Computed values

an oxygen adlayer on Pd(111) was studied in the mean of r2SCAN and BEEF-vdW (remark: may be unconverged), where its adsorbate-induced work function change at 1/4 ML equals 0.55 eV.

Within HSE06 (VASP, on a learned potential's structure), the N jump between two O neighbors of Si⁴⁺ in amorphous SiO2 (structure A, around site 79, Si-O-Si = 137° and 138°) is found to have an energy difference for the hop (final minus initial) of -0.07 eV.

the O-doped Cu Σ17(223) grain boundary (interstitial site 1) was studied in LDA (SIESTA, on a learned potential's structure, basis: double-ζ polarised), where its RA product equals 0.472 fΩ m².

Within r2SCAN (CP2K, relaxed, spin orbit: False), the Si⁰→Si²⁺→O migration step of As in the Si(001)/SiO2 interface structure (entry 8 of model A, with Si–Si = 2.39 Å and ∠(Si–O–Si) = 136°) is found to have an energy difference for the hop (final minus initial) of 1.64 eV.

Within the mean of r2SCAN and BEEF-vdW, oxygen on a monolayer of Ru on Rh on Ru(0001) at +1% strain is found to have a ΔE_ads(O, θ = 1/4 ML) of -2.93 eV, an adsorption energy E_ads of the O added between 1/4 and 1/2 ML of -2.49 eV, an O adsorption energy (θ = 1/2 → 1 ML) of -1.84 eV, an adsorbate-induced work function change at 1/4 ML of 0.23 eV, a wavenumber of the perpendicular mode of adsorbed O at 1/4 ML of 465 cm-1 and an energy cost of switching the first and second atomic layers with O on the surface of 0.050 eV/atom.

Within kinetic Monte Carlo on r2SCAN (VASP), O adsorbed on monolayer Rh on Pt(111) after exposure to 300 L of O2 at 600 K is found to have an O adatom coverage of 0.69 ML.

a Σ3(112) twin boundary in copper with carbon atoms occupying interstitial positions 1 and 2 was studied in r2SCAN (VASP, on a learned potential's structure, cutoff ev: 450, mesh ang: 32), where its segregation energy per defect equals -0.18 eV and its boundary energy γ equals 0.3 J/m^2.

sample 2 of the As-doped amorphous Ti0.50(Si,Ge)0.50 contact on Si0.5Ge0.5 (dopant replacing Si at film site 3, next to 7 Ti and 2 Si) was studied in HSE06 (VASP, unrelaxed, k points: 2), where its segregation energy relative to the bulk equals -0.89 eV and its electron SBH shift equals -0.04 eV.

P for Ge in the film (site 11, with 6 Ti and 2 Si as neighbours) at a contact of amorphous Ti0.50(Si,Ge)0.50 on Si0.5Ge0.5, sample 10 was studied in r2SCAN (our DFT code, on VASP's structure, k points: 4), where its segregation energy relative to the bulk equals -1.39 eV and its electron SBH shift equals -0.026 eV.

P migration along Si³⁺–O–Si⁴⁺ in a-SiO2 with an O vacancy (across bridge 4, Si–O–Si angle 119°, charge state +1) was studied in r2SCAN (VASP, relaxed, arrangements: 3), where its energy difference for the hop (final minus initial) equals 0.500 eV.

a single molecule of H3Si-OCF3 was studied in ωB97M-V (PySCF), where its homolytic Si–O bond cleavage energy equals 5.344 eV.

Within HSE06 (CP2K, on relaxed structures, arrangements: 3, auxiliary basis: admm-tz2p), the oxygen diffusion step along Si³⁺-AlH-Ge, with AlH in place of the bridging oxygen and germanium in place of the other Si³⁺, at the model D interface between (110) silicon and SiO2 (crossing 13, Si-O-Si bond angle of 137°) is found to have an energy difference for the hop (final minus initial) of 1.73 eV.

Ga hop along Si(II)-O-Si(II) (thick SiO2/Si(001) interface, model E, across site 19, θ(Si-O-Si) = 150°) was studied in HSE06 (CP2K, on relaxed structures, arrangements: 3, auxiliary basis: admm-tz2p, mesh: 1, spin orbit: False), where its formation energy with respect to the atom in crystalline silicon equals 2.85 eV.

Within HSE06 (VASP, on a learned potential's structure), C hopping along O-Si⁴⁺-O at a Si(001)/SiO2 interface, model B (around 32: Si-O-Si 157° and 152°) at +4.0% strain is found to have a formation energy with respect to the atom in crystalline silicon of 3.75 eV.

Within HSE06 + SOC, an amorphous Ti0.50Si0.50 contact on Si (sample 10) with Sb in place of the Si atom at site 1 in the film (adjacent to 1 Ti and 3 Si) is found to have a segregation energy relative to the bulk of -0.73 eV and an electron SBH shift of -0.139 eV.

O adsorbed on a Pt/Ir/Pt(111) sandwich structure strained by +2% was studied in the mean of r2SCAN and BEEF-vdW, where its O adsorption energy (θ = 1/2 → 1 ML) equals 0.1 eV and its energy cost of switching the first and second atomic layers with O on the surface equals -0.15 eV/atom.

a Σ3(112) grain boundary in W with H in hole 3 and Si for its tight atom was studied in HSE06 (our DFT code, on a learned potential's structure, mesh ang: 24), where its segregation energy per defect equals -0.0400 eV.

the amorphous Ti0.62Si0.38 contact to Si with C substituted for Si at film site 11 (neighbours: 9 Ti, sample 4) was studied in r²SCAN, where its dopant-induced volume change equals -0.213 Å^3, its residual energy following removal of the dopant impurity equals -0.0014 eV and its magnitude of the residual volume change after removing the dopant equals 0.29 Å^3.

Within the mean of r2SCAN and BEEF-vdW, chemisorbed oxygen on Rh(111) dosed at 450 K with 10 L of O2 is found to have an adsorption energy of the last-adsorbed oxygen atoms of -1.39 eV and a mean adsorption energy of oxygen of -1.79 eV.

the second structural variant of the Σ9(221) Mo boundary was studied in r2SCAN (CP2K, on a learned potential's structure, mesh ang: 28, transmission mesh ang: 130), where its RA product equals 0.909 fΩ m².

substitutional Ga on Ge site 3 of plane 4, with 1 Ge and 3 Si nearest neighbors, in sample 4 of an amorphous Ti0.50(Si,Ge)0.50 contact to Si0.5Ge0.5 was studied in r²SCAN, where its dopant-induced volume change equals -2.17 Å^3, its residual energy following removal of the dopant impurity equals 0.0012 eV and its magnitude of the residual volume change after removing the dopant equals 0.94 Å^3.

the antimony impurity occupying silicon site 1 in plane 3, surrounded by 4 Si, at an amorphous Mo0.33Si0.67 contact on silicon (sample 2) was studied in r2SCAN (our DFT code, on VASP's structure, spin orbit: False), where its segregation energy relative to the bulk equals -0.58 eV and its electron SBH shift equals -0.476 eV.

Within HSE06 + SOC, Sb for Si in plane 3 (site 2, with 2 Ge and 2 Si as neighbours) at a contact of amorphous Ti0.50(Si,Ge)0.50 on Si0.5Ge0.5, sample 12 is found to have a segregation energy relative to the bulk of -0.92 eV and an electron SBH shift of -0.960 eV.

a Σ9(114) boundary in molybdenum with sulfur replacing the host atom at the tightly packed site was studied in PET-MAD (a learned potential), where its segregation energy per defect equals -2.24 eV, its boundary energy γ equals 0.15 J/m^2 and its grain boundary excess volume equals 0.596 Å.

a Σ9(221) grain boundary in Cu with C in hole 1 and C in hole 3 and O for its roomy atom was studied in r²SCAN, where its segregation energy per defect equals -0.77 eV, its boundary energy γ equals -1.07 J/m^2 and its grain boundary excess volume equals 1.35 Å.

O migration along the Si⁰–Si²⁺–O path at the Si(001)/SiO2 interface (model B, entry 20, Si–Si distance 2.36 Å, Si–O–Si angle 142°) was studied in HSE06 (VASP, on relaxed structures, arrangements: 3), where its formation energy with respect to the atom in crystalline silicon equals -1.18 eV.

oxygen on +1%-strained Rh_ML/Au(111) was studied in the mean of r2SCAN and BEEF-vdW, where its ΔE_ads(O, θ = 1/4 ML) equals -3.02 eV, its adsorption energy E_ads of the O added between 1/4 and 1/2 ML equals -2.33 eV, its O adsorption energy (θ = 1/2 → 1 ML) equals -2.06 eV, its adsorbate-induced work function change at 1/4 ML equals 0.04 eV, its wavenumber of the perpendicular mode of adsorbed O at 1/4 ML equals 290 cm-1 and its energy cost of switching the first and second atomic layers with O on the surface equals 0.79 eV/atom.

Within r²SCAN, the boron impurity occupying silicon site 1 in plane 3, surrounded by 4 Si, at an amorphous Ni0.50Si0.50 contact on silicon (sample 4) is found to have a dopant-induced volume change of -11.5 Å^3, a residual energy following removal of the dopant impurity of 0.00040 eV and a magnitude of the residual volume change after removing the dopant of 0.15 Å^3.

Within r2SCAN (our DFT code, on a learned potential's structure, mesh ang: 48), a Σ11(113) CSL boundary in Rh with N occupying interstice 1 in a 2-fold enlarged cell is found to have a segregation energy per defect of -0.35 eV.

a (10-12) grain boundary in ruthenium with oxygen occupying interstitial position 1 was studied in r2SCAN (VASP, on a learned potential's structure, cutoff ev: 450, mesh ang: 32, semicore: True), where its segregation energy per defect equals -2.05 eV.

O adsorbed on monolayer Pd on Ru(0001) after exposure to 1 L of O2 at 700 K was studied in kinetic Monte Carlo on BEEF-vdW (VASP), where its O adatom coverage equals 0.00 ML.

Within r2SCAN (VASP, relaxed, k points: 4), the aluminum impurity occupying silicon site 1 in plane 3, surrounded by 4 Si, at an amorphous Ti0.50Si0.50 contact on silicon (sample 11) is found to have a segregation energy relative to the bulk of -0.64 eV, an electron SBH shift of 0.218 eV and a dopant-induced volume change of 1.62 Å^3.